Simulation summary

Within harmonic transition-state theory on rev-vdW-DF2, the reaction N2H4* → NH2NH* + H* on Mo(110) precovered with 6.2 I per nm² (1.12 nm² cell) (remark: this method missed its lab check on clean surfaces' barriers) is found to have a log10 of the forward rate constant in s⁻¹ (200 °C) of 6.8, a log10 of the forward rate constant in s⁻¹ (300 °C) of 7.9, a log10 of the forward rate constant in s⁻¹ (400 °C) of 8.7 and a log10 of the backward rate constant in s⁻¹ (300 °C, per site at unit coverages) of -1.2. the reaction Ru(Me-amd)2(CO)2* → Ru(CH3NC(CH3)NCH2)(Me-amd)(CO)2* + H* on Ru(0001) precovered with 1.3 Me-amd per nm² (1.59 nm² cell, Me-amd: N,N'-dimethylacetamidinate) was studied in harmonic transition-state theory on rev-vdW-DF2 (remark: this method missed its lab check on clean surfaces' barriers; the search may have missed a lower arrangement of the layer; may be too fast, as any rise to the separated fragments isn't counted), where its log10 of the forward rate constant in s⁻¹ (200 °C) equals 9.6, its log10 of the forward rate constant in s⁻¹ (300 °C) equals 10.2, its log10 of the forward rate constant in s⁻¹ (400 °C) equals 10.6 and its log10 of the reaction probability per collision from the gas (300 °C, if the layer doesn't block it) equals 0.0. Within harmonic transition-state theory on rev-vdW-DF2, loss of CH3CH(CH2)CH3 from adsorbed Al(CH3CH(CH2)CH3)Br, giving AlBr* + CH3CH(CH2)CH3* on Al-terminated D023-ZrAl3(110) (remark: this method missed its lab check on barriers) is found to have a log10 of the forward rate constant in s⁻¹ (200 °C) of 7.4, a log10 of the forward rate constant in s⁻¹ (300 °C) of 8.2, a log10 of the forward rate constant in s⁻¹ (400 °C) of 8.8 and a log10 of the backward rate constant in s⁻¹ (300 °C, per site at unit coverages) of 11.7. the reaction Ir(Me-amd)(CO)2* → Ir(Me-amd)(CO)* + CO* on Ir(111) precovered with 7.4 O per nm² (1.61 nm² cell, Me-amd: N,N'-dimethylacetamidinate) was studied in harmonic transition-state theory on RPBE//rev-vdW-DF2 (remark: the barrier may be too high, as the path starts above the reactants' lowest state; may be too fast, as any rise to the separated fragments isn't counted; the reactant is unbound in this method, so this means little), where its log10 of the forward rate constant in s⁻¹ (200 °C) equals 6.0, its log10 of the forward rate constant in s⁻¹ (300 °C) equals 7.2 and its log10 of the forward rate constant in s⁻¹ (400 °C) equals 8.0. the elementary step AlHCl2* → AlCl2* + H* on the Al/Cu-terminated η2-CuAl(001) surface, with cell axes ordered b < c < a was studied in harmonic transition-state theory on rev-vdW-DF2 (remark: this method missed its lab check on barriers), where its log10 of the forward rate constant in s⁻¹ (200 °C) equals 5.4, its log10 of the forward rate constant in s⁻¹ (300 °C) equals 6.8, its log10 of the forward rate constant in s⁻¹ (400 °C) equals 7.7, its log10 of the backward rate constant in s⁻¹ (300 °C, per site at unit coverages) equals 8.9 and its log10 of the reaction probability per collision from the gas (300 °C) equals 0.0. the reaction Ni(EtCp)* → Ni(cyclo[C(CHCH3)CHCHCHCH])* + H* on Ni/Si-terminated NiSi(010) (axes b < a < c) was studied in harmonic transition-state theory on r2SCAN+rVV10//rev-vdW-DF2 (remark: the same calculation in rev-vdW-DF2 missed its lab check on barriers; the barrier may be too low, as DFT didn't follow the whole path), where its log10 of the forward rate constant in s⁻¹ (200 °C) equals 7.1, its log10 of the forward rate constant in s⁻¹ (300 °C) equals 8.2 and its log10 of the forward rate constant in s⁻¹ (400 °C) equals 8.9. Within harmonic transition-state theory on rev-vdW-DF2, the reaction Rh(hfac)(CO)2* → Rh(hfac)(CO)* + CO* on Rh(211) precovered with 5.6 O per nm² (1.78 nm² cell, hfac: hexafluoroacetylacetonate) (remark: this method missed its lab check on clean surfaces' barriers; may be too fast, as any rise to the separated fragments isn't counted) is found to have a log10 of the forward rate constant in s⁻¹ (200 °C) of 10.8, a log10 of the forward rate constant in s⁻¹ (300 °C) of 11.2, a log10 of the forward rate constant in s⁻¹ (400 °C) of 11.4 and a log10 of the reaction probability per collision from the gas (300 °C, if the layer doesn't block it) of 0.0. the reaction Ni(CH2CHCH2)2* → Ni(CH2CHCH2)* + CH2CHCH2* on Al/Ni-terminated NiAl(110) precovered with 2.1 CH2CHCH2 per nm² (in-plane cell area 0.94 nm²) was studied in harmonic transition-state theory on r2SCAN+rVV10//rev-vdW-DF2 (remark: the same calculation in rev-vdW-DF2 missed its lab check on clean surfaces' barriers; may be too fast, as any rise to the separated fragments isn't counted), where its log10 of the forward rate constant in s⁻¹ (200 °C) equals 10.4, its log10 of the forward rate constant in s⁻¹ (300 °C) equals 11.0, its log10 of the forward rate constant in s⁻¹ (400 °C) equals 11.4 and its log10 of the reaction probability per collision from the gas (300 °C, if the layer doesn't block it) equals -0.1.